Simulation summary

At the r2SCAN ΔSCF on r2SCAN+rVV10 geometries level, a surface O atom (bonded to H and Zn; accepting an H bond from O; 0.6 Å above the adsorbate-free surface's top heavy atom) beside intact adsorbed SiMe3(NMe2) on hydroxyl-terminated wurtzite ZnO(0001) with bridging OH at a surface density of 5.6 nm⁻² (areal coverage of 0.92 per square nanometer) (remark: its lab check passed, but had no case like this; the slab has an unscreened polarization field; a bond of the surface opens) shows a final-state (screening) part of the O 1s shift (relative to the substrate's own line) of 1.12 eV.